Calculated properties

Calculations on Ga2Zn10Y (Fmmm, no. 69) with r2SCAN meta-GGA yield a ratio of absorption cross-section to particle volume for a small sphere suspended in water at wavelengths of 400 to 700 nm of 7.0 μm²/μm³ and a ratio of absorption cross-section to particle volume for a small sphere suspended in water at wavelengths of 700 to 1350 nm of 2.7 μm²/μm³. Calculations on Mo4TaSi3 (I4/mcm, no. 140) with r2SCAN meta-GGA yield a ratio of absorption cross-section to particle volume for a small sphere suspended in water at wavelengths of 400 to 700 nm of 13 μm²/μm³ and a ratio of absorption cross-section to particle volume for a small sphere suspended in water at wavelengths of 700 to 1350 nm of 4.1 μm²/μm³. With r2SCAN meta-GGA, we obtain for BiPd7P2 (I4/mmm, no. 139) a ratio of absorption cross-section to particle volume for a small sphere suspended in water at wavelengths of 400 to 700 nm of 18 μm²/μm³ and a ratio of absorption cross-section to particle volume for a small sphere suspended in water at wavelengths of 700 to 1350 nm of 5.4 μm²/μm³. Calculations on AlInCa (Pnma, no. 62) with r2SCAN meta-GGA yield a ratio of absorption cross-section to particle volume for a small sphere suspended in water at wavelengths of 400 to 700 nm of 11 μm²/μm³ and a ratio of absorption cross-section to particle volume for a small sphere suspended in water at wavelengths of 700 to 1350 nm of 4.5 μm²/μm³. With r2SCAN meta-GGA, we obtain for SnNiSb (Pmn21, no. 31) a ratio of absorption cross-section to particle volume for a small sphere suspended in water at wavelengths of 400 to 700 nm of 9.3 μm²/μm³ and a ratio of absorption cross-section to particle volume for a small sphere suspended in water at wavelengths of 700 to 1350 nm of 3.8 μm²/μm³. Calculations on RuNi2Ta (P4/mmm, no. 123) with r2SCAN meta-GGA yield a ratio of absorption cross-section to particle volume for a small sphere suspended in water at wavelengths of 400 to 700 nm of 8.4 μm²/μm³ and a ratio of absorption cross-section to particle volume for a small sphere suspended in water at wavelengths of 700 to 1350 nm of 2.3 μm²/μm³. With r2SCAN meta-GGA, we obtain for Sn3Rh9Y3P2 (P-62m, no. 189) a ratio of absorption cross-section to particle volume for a small sphere suspended in water at wavelengths of 400 to 700 nm of 15 μm²/μm³ and a ratio of absorption cross-section to particle volume for a small sphere suspended in water at wavelengths of 700 to 1350 nm of 4.8 μm²/μm³. Calculations on Sn3IrS8 (R-3m) with r2SCAN+rVV10 yield a ratio of absorption cross-section to particle volume for a small sphere suspended in water at wavelengths of 400 to 700 nm of 3.6 μm²/μm³ and a ratio of absorption cross-section to particle volume for a small sphere suspended in water at wavelengths of 700 to 1350 nm of 4.3 μm²/μm³. Calculations on SnGa3Y2 (Pmm2, no. 25) with r2SCAN meta-GGA yield a ratio of absorption cross-section to particle volume for a small sphere suspended in water at wavelengths of 400 to 700 nm of 14 μm²/μm³ and a ratio of absorption cross-section to particle volume for a small sphere suspended in water at wavelengths of 700 to 1350 nm of 3.1 μm²/μm³. With r2SCAN meta-GGA, we obtain for Mg2AgGa3 (Fmmm) a ratio of absorption cross-section to particle volume for a small sphere suspended in water at wavelengths of 400 to 700 nm of 10 μm²/μm³ and a ratio of absorption cross-section to particle volume for a small sphere suspended in water at wavelengths of 700 to 1350 nm of 2.6 μm²/μm³. Calculations on AuRhY2 (Amm2, no. 38) with r2SCAN meta-GGA yield a ratio of absorption cross-section to particle volume for a small sphere suspended in water at wavelengths of 400 to 700 nm of 18 μm²/μm³ and a ratio of absorption cross-section to particle volume for a small sphere suspended in water at wavelengths of 700 to 1350 nm of 6.1 μm²/μm³. Calculations on La2RhPt3Sn4 (P-4m2) with r2SCAN meta-GGA yield a ratio of absorption cross-section to particle volume for a small sphere suspended in water at wavelengths of 400 to 700 nm of 21 μm²/μm³ and a ratio of absorption cross-section to particle volume for a small sphere suspended in water at wavelengths of 700 to 1350 nm of 6.9 μm²/μm³. With r2SCAN meta-GGA, we obtain for Lu5Pb3 (P63/mcm) a ratio of absorption cross-section to particle volume for a small sphere suspended in water at wavelengths of 400 to 700 nm of 13 μm²/μm³ and a ratio of absorption cross-section to particle volume for a small sphere suspended in water at wavelengths of 700 to 1350 nm of 4.1 μm²/μm³. With r2SCAN meta-GGA, we obtain for Ti3CS3 (P21/m, no. 11) a ratio of absorption cross-section to particle volume for a small sphere suspended in water at wavelengths of 400 to 700 nm of 15 μm²/μm³ and a ratio of absorption cross-section to particle volume for a small sphere suspended in water at wavelengths of 700 to 1350 nm of 6.0 μm²/μm³. With r2SCAN meta-GGA, we obtain for NbV2B6 (P6/mmm) a ratio of absorption cross-section to particle volume for a small sphere suspended in water at wavelengths of 400 to 700 nm of 18 μm²/μm³ and a ratio of absorption cross-section to particle volume for a small sphere suspended in water at wavelengths of 700 to 1350 nm of 4.3 μm²/μm³. Calculations on Pt2HfY (P21/m, no. 11) with r2SCAN meta-GGA yield a ratio of absorption cross-section to particle volume for a small sphere suspended in water at wavelengths of 400 to 700 nm of 20 μm²/μm³ and a ratio of absorption cross-section to particle volume for a small sphere suspended in water at wavelengths of 700 to 1350 nm of 5.2 μm²/μm³. With r2SCAN meta-GGA, we obtain for RhZr4Si (I422, no. 97) a ratio of absorption cross-section to particle volume for a small sphere suspended in water at wavelengths of 400 to 700 nm of 16 μm²/μm³ and a ratio of absorption cross-section to particle volume for a small sphere suspended in water at wavelengths of 700 to 1350 nm of 3.7 μm²/μm³. With r2SCAN meta-GGA, we obtain for SrGa2Sn2 (I4/mmm) a ratio of absorption cross-section to particle volume for a small sphere suspended in water at wavelengths of 400 to 700 nm of 9.9 μm²/μm³ and a ratio of absorption cross-section to particle volume for a small sphere suspended in water at wavelengths of 700 to 1350 nm of 4.2 μm²/μm³. Calculations on Ta3S4 (P63/m) with r2SCAN meta-GGA yield a ratio of absorption cross-section to particle volume for a small sphere suspended in water at wavelengths of 400 to 700 nm of 14 μm²/μm³ and a ratio of absorption cross-section to particle volume for a small sphere suspended in water at wavelengths of 700 to 1350 nm of 3.2 μm²/μm³. Calculations on RuNi4Zr (F-43m, no. 216) with r2SCAN meta-GGA yield a ratio of absorption cross-section to particle volume for a small sphere suspended in water at wavelengths of 400 to 700 nm of 12 μm²/μm³ and a ratio of absorption cross-section to particle volume for a small sphere suspended in water at wavelengths of 700 to 1350 nm of 3.5 μm²/μm³. Calculations on PtCaBaSi3 (Fmmm, no. 69) with r2SCAN meta-GGA yield a ratio of absorption cross-section to particle volume for a small sphere suspended in water at wavelengths of 400 to 700 nm of 14 μm²/μm³ and a ratio of absorption cross-section to particle volume for a small sphere suspended in water at wavelengths of 700 to 1350 nm of 7.7 μm²/μm³. Calculations on ZnPd2Mg (P4/mmm, no. 123) with r2SCAN meta-GGA yield a ratio of absorption cross-section to particle volume for a small sphere suspended in water at wavelengths of 400 to 700 nm of 27 μm²/μm³ and a ratio of absorption cross-section to particle volume for a small sphere suspended in water at wavelengths of 700 to 1350 nm of 4.6 μm²/μm³. Calculations on SrMg2Si2 (P21/m) with r2SCAN meta-GGA yield a ratio of absorption cross-section to particle volume for a small sphere suspended in water at wavelengths of 400 to 700 nm of 8.3 μm²/μm³ and a ratio of absorption cross-section to particle volume for a small sphere suspended in water at wavelengths of 700 to 1350 nm of 4.6 μm²/μm³. With r2SCAN meta-GGA, we obtain for InMgSi (P21/m, no. 11) a ratio of absorption cross-section to particle volume for a small sphere suspended in water at wavelengths of 400 to 700 nm of 12 μm²/μm³ and a ratio of absorption cross-section to particle volume for a small sphere suspended in water at wavelengths of 700 to 1350 nm of 4.3 μm²/μm³. Calculations on CaBe2Ge2-type Ni2SmAs2 with r2SCAN meta-GGA yield a ratio of absorption cross-section to particle volume for a small sphere suspended in water at wavelengths of 400 to 700 nm of 16 μm²/μm³ and a ratio of absorption cross-section to particle volume for a small sphere suspended in water at wavelengths of 700 to 1350 nm of 7.0 μm²/μm³. With r2SCAN meta-GGA, we obtain for Cu6NaSe4 (R-3m, no. 166) a ratio of absorption cross-section to particle volume for a small sphere suspended in water at wavelengths of 400 to 700 nm of 9.5 μm²/μm³ and a ratio of absorption cross-section to particle volume for a small sphere suspended in water at wavelengths of 700 to 1350 nm of 9.5 μm²/μm³. Calculations on IrDyGe2 (Immm, no. 71) with r2SCAN meta-GGA yield a ratio of absorption cross-section to particle volume for a small sphere suspended in water at wavelengths of 400 to 700 nm of 12 μm²/μm³ and a ratio of absorption cross-section to particle volume for a small sphere suspended in water at wavelengths of 700 to 1350 nm of 7.4 μm²/μm³. With r2SCAN meta-GGA, we obtain for Fe3Hf5 (P4/mmm, no. 123) a ratio of absorption cross-section to particle volume for a small sphere suspended in water at wavelengths of 400 to 700 nm of 13 μm²/μm³ and a ratio of absorption cross-section to particle volume for a small sphere suspended in water at wavelengths of 700 to 1350 nm of 4.5 μm²/μm³. Calculations on IrRuMgSb (F-43m, no. 216) with r2SCAN meta-GGA yield a ratio of absorption cross-section to particle volume for a small sphere suspended in water at wavelengths of 400 to 700 nm of 13 μm²/μm³ and a ratio of absorption cross-section to particle volume for a small sphere suspended in water at wavelengths of 700 to 1350 nm of 5.2 μm²/μm³. Calculations on CdAgPu (P-6m2, no. 187) with r2SCAN meta-GGA yield a ratio of absorption cross-section to particle volume for a small sphere suspended in water at wavelengths of 400 to 700 nm of 15 μm²/μm³ and a ratio of absorption cross-section to particle volume for a small sphere suspended in water at wavelengths of 700 to 1350 nm of 5.0 μm²/μm³. Calculations on Ga9Ag2Sr3 (Immm, no. 71) with r2SCAN meta-GGA yield a ratio of absorption cross-section to particle volume for a small sphere suspended in water at wavelengths of 400 to 700 nm of 12 μm²/μm³ and a ratio of absorption cross-section to particle volume for a small sphere suspended in water at wavelengths of 700 to 1350 nm of 4.4 μm²/μm³. Calculations on La2PdAu3Sn2 (P3m1) with r2SCAN meta-GGA yield a ratio of absorption cross-section to particle volume for a small sphere suspended in water at wavelengths of 400 to 700 nm of 19 μm²/μm³ and a ratio of absorption cross-section to particle volume for a small sphere suspended in water at wavelengths of 700 to 1350 nm of 8.3 μm²/μm³.